First-principles data

Q: What does DFT (r2SCAN) give for an O atom (bonded to 1 Ga and 3 Zn; 3.90 Å from the defect) at an O vacancy (charge +2; the missing O was bonded to 1 Ga and 3 Zn; nearest metals Zn at 2.0 Å, Zn at 2.5 Å, Zn at 2.7 Å, Ga at 2.8 Å and Ga at 3.1 Å) in In-Ga-Zn oxide (amorphous, 1:3:6 metal atomic ratio) (remark: not checked against measurements; a learned potential made the glass; includes a lasting rearrangement of the glass; without the cell's charged background, about 0.2 eV higher per unit of positive charge; with the core hole its sign may differ)?
A: The initial-state O 1s core-level binding energy shift relative to the O average in the defect-free film is -0.11 eV and the O 1s binding energy shift in the initial-state approximation, relative to the same atom without the defect is -0.26 eV.

Q: What does DFT (r2SCAN) give for an O vacancy holding two H (charge +2) in amorphous InGaZnO4 of low density (5.53 g/cm³) (remark: not checked against measurements; a learned potential made the glass; without the cell's charged background, about 0.2 eV higher per unit of positive charge; with the core hole its sign may differ; some sites include a lasting rearrangement of the glass)?
A: The site-averaged initial-state chemical shift of the O 1s binding energy (mean for O up to 4 Å from the defect, OH groups excluded, relative to their own defect-free values, 8 defect sites) is 0.21 eV, the initial-state O 1s binding energy shift (averaged over non-hydroxyl O within 4 Å of the defect, relative to the same atoms in the defect-free structure, minimum of 8 sites) is 0.13 eV and the initial-state O 1s BE shift (avg. over non-OH O within 4 Å of the defect vs. same atoms without it, max. of 8 sites) is 0.29 eV.

Task: estimate the DFT (r2SCAN) result for an O atom (bonded to 2 In and 2 Ga; 2.84 Å from the defect) at an O vacancy (charge +2; the missing O was bonded to 2 In and 1 Ga; nearest metals In at 2.1 Å, In at 2.2 Å, Ga at 2.2 Å, In at 3.2 Å and In at 3.9 Å) in In-Ga-Zn oxide (amorphous, 4:1:1 metal atomic ratio) (remark: not checked against measurements; a learned potential made the glass; without the cell's charged background, about 0.2 eV higher per unit of positive charge; with the core hole its sign may differ).
Answer: initial-state O 1s core-level binding energy shift relative to the O average in the defect-free film 0.45 eV and O 1s binding energy shift in the initial-state approximation, relative to the same atom without the defect 0.52 eV

Task: estimate the DFT (r2SCAN) result for an O atom (neighbours Ga at 1.90 Å (which has 4 O), Zn at 1.96 Å (3 O), Zn at 2.11 Å (5 O), In at 2.14 Å (5 O); 2.59 Å from the defect) at an O vacancy holding one H (charge +1; as H on metal; the missing O was bonded to 2 In and 2 Zn; nearest metals Zn at 2.0 Å, In at 2.1 Å, In at 2.4 Å, Zn at 2.6 Å and Zn at 3.1 Å) in In-Ga-Zn oxide (amorphous, 3:1:1 metal atomic ratio) (remark: not checked against measurements; a learned potential made the glass; without the cell's charged background, about 0.2 eV higher per unit of positive charge; with the core hole its sign may differ).
Answer: initial-state O 1s core-level binding energy shift relative to the O average in the defect-free film 0.98 eV and O 1s binding energy shift in the initial-state approximation, relative to the same atom without the defect 0.63 eV

Q: What does DFT (r2SCAN) give for an O atom (bonded to 3 In; 2.79 Å from the defect) at an O vacancy (charge +2; the missing O was bonded to 4 In; nearest metals In at 2.1 Å, In at 2.4 Å, In at 2.6 Å, In at 2.6 Å and Zn at 3.4 Å) in amorphous In-Ga-Zn oxide (In:Ga:Zn = 10:1:1) (remark: not checked against measurements; a learned potential made the glass; without the cell's charged background, about 0.2 eV higher per unit of positive charge; with the core hole its sign may differ)?
A: The initial-state O 1s core-level binding energy shift relative to the O average in the defect-free film is -0.21 eV and the O 1s binding energy shift in the initial-state approximation, relative to the same atom without the defect is 0.26 eV.

Q: What does DFT (r2SCAN) give for an O atom (bonded to 1 In and 2 Ga; 3.34 Å from the defect) at interstitial H (charge +1; as a hydroxyl; nearest metals Ga at 2.4 Å, Ga at 2.5 Å, In at 2.6 Å, In at 2.9 Å and In at 3.1 Å) in amorphous ternary oxide containing indium and gallium in a mole ratio of 1 to 2 (remark: not checked against measurements; a learned potential made the glass; without the cell's charged background, about 0.2 eV higher per unit of positive charge; with the core hole its sign may differ)?
A: The initial-state O 1s core-level binding energy shift relative to the O average in the defect-free film is 0.05 eV and the O 1s binding energy shift in the initial-state approximation, relative to the same atom without the defect is 0.16 eV.

Q: What does DFT (r2SCAN) give for an O atom (bonded to 2 In and 2 Ga; 3.12 Å from the defect) at an O vacancy holding one H (charge +1; as H on metal; the missing O was bonded to 2 In and 1 Ga; nearest metals Ga at 1.9 Å, In at 2.0 Å, In at 2.1 Å, Ga at 3.4 Å and In at 3.6 Å) in amorphous In-Ga oxide (In:Ga = 2:1) (remark: not checked against measurements; a learned potential made the glass; without the cell's charged background, about 0.2 eV higher per unit of positive charge; with the core hole its sign may differ)?
A: The initial-state O 1s core-level binding energy shift relative to the O average in the defect-free film is -0.45 eV and the O 1s binding energy shift in the initial-state approximation, relative to the same atom without the defect is 0.06 eV.

Task: estimate the DFT (r2SCAN) result for an O atom (bonded to 2 In and 2 Zn; 3.01 Å from the defect) at an O vacancy holding one H (charge -1; as H on metal; the missing O was bonded to 1 In, 1 Ga and 1 Zn; nearest metals Ga at 1.8 Å, Zn at 2.0 Å, In at 2.5 Å, Zn at 3.0 Å and Zn at 3.3 Å) in In-Ga-Zn oxide (amorphous, 2:1:2 metal atomic ratio) (remark: not checked against measurements; a learned potential made the glass; it may ionize in a larger cell; metals trap two of the electrons, and in HSE06 such forms are almost never as stable as charge +1; includes a lasting rearrangement of the glass; without the cell's charged background, about 0.2 eV higher per unit of positive charge; with the core hole its sign may differ).
Answer: initial-state O 1s core-level binding energy shift relative to the O average in the defect-free film 0.41 eV and O 1s binding energy shift in the initial-state approximation, relative to the same atom without the defect 0.11 eV

Q: What does DFT (r2SCAN) give for an O atom (of a hydroxyl; neighbours Ga at 1.97 Å (which has 4 O), Zn at 2.00 Å (4 O), Zn at 2.08 Å (4 O); H at 1.013 Å; 1.01 Å from the defect) at interstitial H (charge +1; as a hydroxyl; nearest metals Ga at 2.5 Å, Zn at 2.6 Å, Zn at 2.6 Å, Zn at 2.7 Å and Zn at 2.7 Å) in amorphous In-Ga-Zn oxide (In:Ga:Zn = 1:3:2) (remark: not checked against measurements; a learned potential made the glass; without the cell's charged background, about 0.2 eV higher per unit of positive charge; with the core hole its sign may differ)?
A: The initial-state O 1s core-level binding energy shift relative to the O average in the defect-free film is 1.22 eV and the O 1s binding energy shift in the initial-state approximation, relative to the same atom without the defect is 1.72 eV.

Task: estimate the DFT (r2SCAN) result for an O atom (bonded to 3 Ga; 2.50 Å from the defect) (the higher in shift of 2 such) at interstitial H (charge -1; as H on metal; nearest metals Ga at 1.5 Å, Ga at 1.9 Å, Ga at 2.9 Å, Ga at 3.2 Å and Ga at 3.3 Å) in amorphous Ga2O3 (remark: not checked against measurements; a learned potential made the glass; usually not the lowest form at this charge; without the cell's charged background, about 0.2 eV higher per unit of positive charge; with the core hole its sign may differ).
Answer: initial-state O 1s core-level binding energy shift relative to the O average in the defect-free film 0.24 eV and O 1s binding energy shift in the initial-state approximation, relative to the same atom without the defect -0.11 eV

Task: estimate the DFT (r2SCAN) result for an O atom (bonded to 4 In; 2.64 Å from the defect) at an O vacancy holding two H (charge +2; as one H on metal and a hydroxyl; the missing O was bonded to 3 In; nearest metals In at 1.8 Å, In at 2.2 Å, In at 2.3 Å, In at 3.7 Å and In at 3.7 Å) in amorphous ternary oxide containing indium and gallium in a mole ratio of 3 to 1 (remark: not checked against measurements; a learned potential made the glass; without the cell's charged background, about 0.2 eV higher per unit of positive charge; with the core hole its sign may differ).
Answer: initial-state O 1s core-level binding energy shift relative to the O average in the defect-free film 0.75 eV and O 1s binding energy shift in the initial-state approximation, relative to the same atom without the defect 0.54 eV

Task: estimate the DFT (r2SCAN) result for an O atom (bonded to 1 In and 2 Ga; 2.62 Å from the defect) at an O vacancy holding one H (charge +1; as H on metal; the missing O was bonded to 1 In, 2 Ga and 1 Zn; nearest metals Ga at 1.8 Å, In at 2.0 Å, Ga at 2.5 Å, Zn at 2.6 Å and Ga at 3.7 Å) in In-Ga-Zn oxide (amorphous, 1:2:1 metal atomic ratio) (remark: not checked against measurements; a learned potential made the glass; without the cell's charged background, about 0.2 eV higher per unit of positive charge; with the core hole its sign may differ).
Answer: initial-state O 1s core-level binding energy shift relative to the O average in the defect-free film 0.15 eV and O 1s binding energy shift in the initial-state approximation, relative to the same atom without the defect 0.34 eV